First-principles data

CsPbIrH6 [P3m1, No. 156] by mBJ -> electron effective mass 1.05 m_e
La2LuAlO6 [R-3, No. 148] by r²SCAN+D3(BJ) (remark: doubtful) -> electron effective mass 3.43 m_e
FrAgHgS2 [I-4m2, No. 119] by PBEsol (remark: doubtful: the gap is so narrow that the bands may be inverted) -> electron effective mass 0.09 m_e
MgCd3S2Te2 [Cm, No. 8] by PBEsol -> electron effective mass 0.11 m_e
Be2Cd3Te5 [I-4m2, No. 119] by r2SCAN -> electron effective mass 0.15 m_e
Cs2K2AuCl3 [P4/mmm, No. 123] by PBEsol -> electron effective mass 0.70 m_e
InAl2GaBAs5 [Cm, No. 8] by r²SCAN+SOC -> electron effective mass 0.34 m_e
HfZr2SiO8 [I-42m] by PBEsol -> electron effective mass 1.42 m_e
Na2InScS4 [P-3m1] by HSE06 -> electron effective mass 0.59 m_e
Ca3SiO5 [P-43m, No. 215] by r2SCAN -> electron effective mass 0.45 m_e
Rb2SeCl4I2 [I4/m, No. 87] by WC -> electron effective mass 0.43 m_e
MgPb2S2Se [Immm, No. 71] by PBEsol -> electron effective mass 0.22 m_e
CsNa4Cl5 [Immm, No. 71] by PBEsol -> electron effective mass 0.41 m_e
SrCaAuAs [F-43m, No. 216] by LDA (remark: doubtful: the gap is so narrow that the bands may be inverted) -> electron effective mass 0.11 m_e
Rb4SSe [P4/mmm, No. 123] by PBEsol -> electron effective mass 0.32 m_e
AcBr2I [Cmcm, No. 63] by PBEsol -> electron effective mass 0.56 m_e